DFT results

BaCa3Se4 in P63/mmc | r2SCAN+rVV10 | formation enthalpy: -2.31 eV per atom
Sr2CrO4Cl in Pbcm | r2SCAN+U | formation enthalpy: -2.75 eV per atom
Rb2AgCrCl6 in P-3m1 | r2SCAN+U+rVV10 | formation enthalpy: -1.62 eV per atom
Ta2Ni2Zn in P4/mbm | DFT (r2SCAN) | formation enthalpy: -0.17 eV per atom
K2LiGaBi2 in Ibam | r2SCAN+rVV10 | formation enthalpy: -0.50 eV per atom
C11H15ClN4O2 in P-1 | r2SCAN+rVV10 | formation enthalpy: -0.12 eV per atom
C2H7N3O3 in Pna21 | r2SCAN+rVV10 | formation enthalpy: -0.46 eV per atom
C6H8FNO2 in P212121 | r2SCAN+rVV10 | formation enthalpy: -0.31 eV per atom
KAgPaSe4 in P21/m | r2SCAN+rVV10 | formation enthalpy: -1.12 eV per atom
NiIrZnIn in F-43m | DFT (r2SCAN) | formation enthalpy: -0.16 eV per atom
Ba6Mg23 in Fm-3m | DFT (r2SCAN) | formation enthalpy: -0.08 eV per atom
Pd2Ag8Au in C2/m | DFT (r2SCAN) | formation enthalpy: -0.07 eV per atom
SmNiIn in P-62m | DFT (r2SCAN) | formation enthalpy: -0.53 eV per atom
Ca2WN3 in P-1 | DFT (r2SCAN) | formation enthalpy: -1.12 eV per atom
KTl2NpBr6 in P21/c | r2SCAN+rVV10 | formation enthalpy: -1.54 eV per atom
Ag2AsOF5 in Imm2 | DFT (r2SCAN) | formation enthalpy: -1.62 eV per atom
CoIn8 in P-62m | DFT (r2SCAN) | formation enthalpy: 0.04 eV per atom
Rb3Y3SnS8 in R-3m | r2SCAN+rVV10 | formation enthalpy: -1.83 eV per atom
PbTmInCl6 in P-31c | r2SCAN+rVV10 | formation enthalpy: -1.87 eV per atom
C16H10Cu3N7S3 in P1 | r2SCAN+rVV10 | formation enthalpy: 0.07 eV per atom
Y3PdAu2In3 in P-62m | DFT (r2SCAN) | formation enthalpy: -0.91 eV per atom
ScW2Fe9 in R-3m | DFT (r2SCAN) | formation enthalpy: 0.09 eV per atom
ZnPt3O8 in R-3m | r2SCAN+rVV10 | formation enthalpy: -0.64 eV per atom
FrCuGaF6 in Imma | DFT (r2SCAN) | formation enthalpy: -2.63 eV per atom